- trigonal PbCdSSe (space group P3m1), (11$\bar{2}$0) slab, 6.1 Å slab: PBE theoretical lowest direct bandgap 1.361 eV